First-principles data

AlHf4N3 in P63/mmc, no. 194, (10-11) slab by PBEsol -> surface energy 2.21 J/m²
Bi2FeGaO6 in P1 by r2SCAN+U -> largest longitudinal piezoelectric strain coefficient 55.1 pC/N, largest longitudinal piezoelectric stress coefficient 3.69 C/m², largest transverse coefficient e31,f of a clamped film 3.74 C/m², hydrostatic piezoelectric coefficient 19.2 pC/N, largest piezoelectric shear coefficient 118.32 pC/N
Zn2TiO4 (zinc orthotitanate) in P4322, no. 95, (110) slab by r2SCAN+rVV10 -> surface energy 1.28 J/m²
PdBi in P63/mmc, (10-12) surface by r²SCAN -> work function 4.45 eV